According to GW (G₀W₀@LDA), perovskite KMgF3 (space group Pm-3m) (under biaxial strain of +3% in the (001) plane, other dimensions fixed) has a calculated minimum direct band gap of 11.52 eV.